Simulation summary

Formula & Space group & Case & Theory & Remark & Result \\
\hline
MgTi2Pd4Zn & R-3m & neutral Mg vacancy, 32-atom cell & r²SCAN+SOC & - & N(E) within ~0.4 eV of E_F 0.804 states/eV per atom \\
CaY2ZrAs4 & P2/m, no. 10 & - & HISS & - & N(E) within ~0.4 eV of E_F 0.083 states/eV per atom \\
TiNbC & R3m, no. 160 & P on the C site (site 2 of 2), 1 in every 8 substituted & GGA-PBEsol & - & N(E) within ~0.4 eV of E_F 0.664 states/eV per atom \\
Cr5Te6Se2 & C2/m, no. 12 & - & r²SCAN & - & N(E) within ~0.4 eV of E_F 0.323 states/eV per atom; near-E_F spin polarization 52.96 %; largest single-site spin moment (m_max) 3.308 μ_B \\
Sc4AsSe3 & I4/mmm & Sb substituting for As, 1 in 4 & LAK & - & N(E) within ~0.4 eV of E_F 0.511 states/eV per atom \\
TiClI2 & Ama2, no. 40 & Hf on the Ti site, 1 in every 8 substituted & rVV10 & - & N(E) within ~0.4 eV of E_F 0.789 states/eV per atom; near-E_F spin polarization 34.70 %; M_tot per cell 2.639 μ_B; largest single-site spin moment (m_max) 0.677 μ_B \\
Sn2Te & P2_1/m, no. 11 & - & LDA & - & N(E) within ~0.4 eV of E_F 0.226 states/eV per atom \\
Sc6AlGaO2 & Fmmm, no. 69 & - & r²SCAN & - & N(E) within ~0.4 eV of E_F 0.525 states/eV per atom; modulus of rigidity (Hill average) 41.08 GPa; Hill-averaged Young's modulus 108.1 GPa; E_mix (ref. Sc3GaO and Sc3AlO, both Pmmm) 2.374 meV per atom; ν_H 0.316; aggregate compressional wave velocity V_P 6.258 km/s \\
BaFe2Al9 & P6/mmm, no. 191 & neutral Fe vacancy, 24 atoms per supercell & LDA & - & N(E) within ~0.4 eV of E_F 0.434 states/eV per atom \\
NbW3Se8 & Imm2, no. 44 & - & vdW-DF & - & N(E) within ~0.4 eV of E_F 0.289 states/eV per atom \\
YTi2Al4 & I4/mmm, no. 139 & neutral N in an interstitial position, 28 atoms per supercell & r²SCAN+rVV10 & - & N(E) within ~0.4 eV of E_F 0.722 states/eV per atom \\
Mn16SiGe & C2/m, no. 12 & - & GGA-PBEsol & - & N(E) within ~0.4 eV of E_F 1.244 states/eV per atom; modulus of rigidity (Hill average) 107.1 GPa; Hill-averaged Young's modulus 285.2 GPa; highest Γ-point phonon frequency of the simulation cell 354.8 cm^-1; E_mix (ref. Mn8Si and Mn8Ge, both I4/mmm) 0.952 meV per atom; ν_H 0.331 \\
Sc4CuTe & P21/m & Se substituting for Te, 1 in 4 & GGA-PBEsol & - & N(E) within ~0.4 eV of E_F 1.105 states/eV per atom \\
Rh2Cu & P-3m1, no. 164 & Zn on the Cu site, 1 in every 9 substituted & HSEsol & - & N(E) within ~0.4 eV of E_F 0.755 states/eV per atom \\
Ba2LaZrO6 & C2/m, no. 12 & neutral Ba vacancy, 30 atoms per supercell & HSE12s & doubtful: the cells may differ in a second way, such as a distortion that only some of them made, so their differences needn't come from the stated change & N(E) within ~0.4 eV of E_F 0.652 states/eV per atom \\
CaMgY2Au4 & R-3m & Ti substituting for Ca, 1 in 4 & vdW-DF2 & - & N(E) within ~0.4 eV of E_F 0.627 states/eV per atom \\
lautite (CuAsS) & - & Br on the S site, 1 in every 8 substituted & r²SCAN-L & - & N(E) within ~0.4 eV of E_F 0.194 states/eV per atom \\
Ru2PtNiAl4 & R-3m & neutral Ni-on-Al antisite (next to 6 Al, 1 Ni, 3 Pt and 4 Ru), 32-atom cell & GGA-PBEsol & doubtful: the average over energy may be far from the value at the Fermi level itself, and can even change the other way & N(E) within ~0.4 eV of E_F 0.407 states/eV per atom \\
hafnium disilicide & C2/c, no. 15 & Al on the Hf site, 1 in every 10 substituted & r²SCAN & - & N(E) within ~0.4 eV of E_F 0.259 states/eV per atom \\
BaCaSc8Ga10 & I4/mmm, no. 139 & - & GGA-PBEsol & - & N(E) within ~0.4 eV of E_F 0.577 states/eV per atom; E_mix (ref. CaSc4Ga5 and BaSc4Ga5, both P4/mmm) 9.832 meV per atom \\
Sc5ZrRu6 & C2/m, no. 12 & Ta on the Sc site (site 3 of 3), 1 in every 10 substituted & HSE & - & N(E) within ~0.4 eV of E_F 0.446 states/eV per atom \\
Rb2NbBr4I2 & I4/mmm, no. 139 & - & r²SCAN & doubtful: a missing or small moment may come from starting with too little spin, or none & N(E) within ~0.4 eV of E_F 0.767 states/eV per atom \\
Pt4Pd5In4 & P-1, no. 2 & - & r²SCAN+SOC & - & N(E) within ~0.4 eV of E_F 0.415 states/eV per atom \\
YAgAl4Ge2 & R-3m, no. 166 & - & GGA-PBEsol & - & N(E) within ~0.4 eV of E_F 0.242 states/eV per atom \\
Ag5Al & Pmmn, no. 59 & neutral Ag vacancy (site 2 of 3), 24 atoms per supercell & HSE & - & N(E) within ~0.4 eV of E_F 0.258 states/eV per atom \\
SrCoRuGe2 & I-4m2, no. 119 & - & GAM & - & N(E) within ~0.4 eV of E_F 0.562 states/eV per atom \\
YAg8Al4 & C2/m, no. 12 & - & GAM & - & N(E) within ~0.4 eV of E_F 0.322 states/eV per atom \\
Co5Ag3 & P1, no. 1 & Cd on the Ag site (next to 6 Ag and 6 Co), 1 in every 12 substituted & HSE & doubtful: the cells may be in different spin or electronic states, so their differences needn't come from the stated change & N(E) within ~0.4 eV of E_F 0.265 states/eV per atom; near-E_F spin polarization -17.67 %; M_tot per cell 39.75 μ_B; largest single-site spin moment (m_max) 2.226 μ_B \\
BaIrO2 & Cmcm, no. 63 & - & LAK & - & N(E) within ~0.4 eV of E_F 0.321 states/eV per atom \\
Sr2CuO3 & Immm & Ba substituting for Sr, 1 in 10 & HSE & - & N(E) within ~0.4 eV of E_F 0.095 states/eV per atom \\
LuCu6O8 & Fm-3m, no. 225 & Ag on the Cu site, 8.33% Ag doping & HSE & - & N(E) within ~0.4 eV of E_F 0.296 states/eV per atom \\
LaCuO3 & R-3c & Hf substituting for La, 1 in 8 & r²SCAN & - & N(E) within ~0.4 eV of E_F 0.277 states/eV per atom \\